DFT results

crystal & symmetry & case & measured & theory & result \\
\hline
Lu2Zn2O5 & P21/c & - & - & r2SCAN & density 7.97 g/cm³; energy above competing phases 74 meV/atom; cohesive energy 5.67 eV/atom \\
BePtSe3 & P3m1 & - & - & r2SCAN+rVV10 & density 7.49 g/cm³; cohesive energy 4.22 eV/atom; states at Fermi level 0.239 per eV per atom \\
SiS$_2$ & No. 26 & non-spin-polarized & SiS2 (Ibam): density 2020 kg/m³, or 2.02 g/cm³ (298 K), cohesive energy 4.21 eV per atom (heats of formation) & r2SCAN+rVV10 & density 2.36 g/cm³; cohesive energy 4.36 eV/atom \\
Ga$_2$IrO$_5$ & No. 15 & - & - & r2SCAN & density 8.27 g/cm³; energy above competing phases 87 meV/atom; cohesive energy 4.95 eV/atom \\
AgScIr2O6 & P-1 & - & - & r2SCAN & density 9.01 g/cm³; energy above competing phases 48 meV/atom; cohesive energy 5.34 eV/atom; states at Fermi level 0.33 per eV per atom \\
MnFeSc$_2$O$_6$ & No. 73 & - & - & r2SCAN+U & density 4.37 g/cm³; energy above competing phases 47 meV/atom \\
Sn3NbTe5 & I-4 & - & - & r2SCAN+rVV10 & density 6.55 g/cm³; energy above competing phases 119 meV/atom; cohesive energy 3.55 eV/atom; states at Fermi level 0.44 per eV per atom \\
Nb$_2$ReN$_3$ & No. 189 & - & - & r2SCAN & density 10.17 g/cm³; cohesive energy 6.64 eV/atom; states at Fermi level 0.414 per eV per atom \\
Ta$_3$Bi$_5$ & No. 66 & - & - & r2SCAN+rVV10 & density 11.53 g/cm³; energy above competing phases 22 meV/atom; cohesive energy 4.70 eV/atom; states at Fermi level 0.48 per eV per atom \\
Li$_3$Mg$_2$Mo$_3$O$_8$ & No. 199 & - & - & r2SCAN+U & density 5.08 g/cm³; energy above competing phases 38 meV/atom \\
La$_4$Cu$_3$FeO$_{12}$ & No. 148 & - & - & r2SCAN+U & density 7.07 g/cm³; energy above competing phases 6 meV/atom \\
Bi$_2$Pa$_2$NpHfO$_{12}$ & No. 12 & - & - & r2SCAN & density 10.42 g/cm³; energy above competing phases 31 meV/atom; cohesive energy 6.57 eV/atom \\